DFT results

According to PBE0-D3(BJ)//ωB97X-D3(BJ), the reaction LaCl3(AsH3)(g) → LaCl3(g) + AsH3(g) (remark: not checked against measurements) has a bond dissociation energy D_0 of 0.59 eV.
At the CCSD(T)//ωB97X-D3(BJ) level, the gas-phase dissociation GaO(OH) → Ga(OH) + O (remark: not checked against measurements) shows a bond dissociation energy D_0 of 3.28 eV.
At the PBE0-D3(BJ)//ωB97X-D3(BJ) level, the dissociation of TaO2I into TaO2 and I in the gas phase (remark: not checked against measurements) shows a bond dissociation energy D_0 of 3.18 eV.
At the r²SCAN-D4//ωB97X-D3(BJ) level, the gas-phase dissociation WO(OMe) → WO + OCH3 (remark: not checked against measurements; a ground state's spin is unsure) shows a bond dissociation energy D_0 of 4.72 eV.
According to CCSD(T)//ωB97X-D3(BJ), the dissociation of HOF into OH and F in the gas phase (remark: not checked against measurements) has a bond dissociation energy D_0 of 1.99 eV.
According to CCSD(T)//ωB97X-D3(BJ), the gas-phase dissociation AsCl2(SH) → AsCl(SH) + Cl (remark: not checked against measurements) has a bond dissociation energy D_0 of 3.10 eV.
According to B2GP-PLYP-D3(BJ)//ωB97X-D3(BJ), the reaction Ni(NH2)2(g) → Ni(NH2)(g) + NH2(g) (remark: not checked against measurements; spin-contaminated; an electronic state is unsure) has a bond dissociation energy D_0 of 3.80 eV.
According to CCSD(T)//ωB97X-D3(BJ), the gas-phase dissociation RhMe(CO) → RhMe + CO (remark: not checked against measurements; some of this molecule's thresholds have a large triples correction; a ground state's spin is unsure) has a bond dissociation energy D_0 of 2.17 eV.
At the B2GP-PLYP-D3(BJ)//ωB97X-D3(BJ) level, the gas-phase dissociation GeH2(iBu) → GeH(iBu) + H (remark: not checked against measurements) shows a bond dissociation energy D_0 of 2.34 eV.
According to B2GP-PLYP-D3(BJ)//ωB97X-D3(BJ), the reaction AsH2(OH)(g) → AsH2(g) + OH(g) (remark: not checked against measurements) has a bond dissociation energy D_0 of 3.23 eV.
According to B2GP-PLYP-D3(BJ)//ωB97X-D3(BJ), the dissociation of SiFBr2I into SiFBr2 and I in the gas phase (remark: not checked against measurements) has a bond dissociation energy D_0 of 3.08 eV.
At the ωB97M-V//ωB97X-D3(BJ) level, the gas-phase dissociation C6F14 → n-C4F9 + C2F5 (parent molecule: perfluorohexane) (remark: not checked against measurements) shows a bond dissociation energy D_0 of 3.72 eV.
According to CCSD(T)//ωB97X-D3(BJ), the dissociation of AlClI into AlI and Cl in the gas phase (remark: not checked against measurements) has a bond dissociation energy D_0 of 3.04 eV.
According to PBE0-D3(BJ)//ωB97X-D3(BJ), the gas-phase dissociation MoOCl(OEt) → MoO(OEt) + Cl (remark: not checked against measurements) has a bond dissociation energy D_0 of 4.31 eV.
At the r²SCAN-D4//ωB97X-D3(BJ) level, the gas-phase dissociation TaCl4(OEt) → TaCl4 + OEt (remark: not checked against measurements; a structure keeps a stray imaginary mode) shows a bond dissociation energy D_0 of 4.03 eV.
At the r²SCAN-D4//ωB97X-D3(BJ) level, the reaction Mo(C4H6)(CO)2(g) → Mo(C4H6)(CO)(g) + CO(g) (ligand: butadiene) (remark: not checked against measurements) shows a bond dissociation energy D_0 of 2.16 eV.
According to r²SCAN-D4//ωB97X-D3(BJ), the gas-phase dissociation Al(iPr)Cl → AlCl + iPr (remark: not checked against measurements) has a bond dissociation energy D_0 of 1.14 eV.
At the CCSD(T)//ωB97X-D3(BJ) level, the gas-phase dissociation TeCl(OEt) → Te(OEt) + Cl (remark: not checked against measurements) shows a bond dissociation energy D_0 of 2.74 eV.
At the PBE0-D3(BJ)//ωB97X-D3(BJ) level, the dissociation of CrCl3 into CrCl2 and Cl in the gas phase (remark: not checked against measurements) shows a bond dissociation energy D_0 of 2.95 eV.
According to PBE0-D3(BJ)//ωB97X-D3(BJ), the gas-phase dissociation FeF(CO)2 → Fe(CO)2 + F (remark: not checked against measurements; the double hybrid and the other functionals disagree; a ground state's spin is unsure) has a bond dissociation energy D_0 of 5.01 eV.
At the PBE0-D3(BJ)//ωB97X-D3(BJ) level, the dissociation of AsO(OH) into As(OH) and O in the gas phase (remark: not checked against measurements) shows a bond dissociation energy D_0 of 5.40 eV.
According to B2GP-PLYP-D3(BJ)//ωB97X-D3(BJ), the dissociation of SiH(NH2) into Si(NH2) and H in the gas phase (remark: not checked against measurements) has a bond dissociation energy D_0 of 3.11 eV.
According to ωB97M-V//ωB97X-D3(BJ), the gas-phase dissociation YCp2 → YCp + Cp (remark: not checked against measurements; a ground state's spin is unsure) has a bond dissociation energy D_0 of 4.10 eV.
At the PBE0-D3(BJ)//ωB97X-D3(BJ) level, the gas-phase dissociation AlMe2(CF3) → AlMe2 + CF3 (remark: not checked against measurements) shows a bond dissociation energy D_0 of 3.31 eV.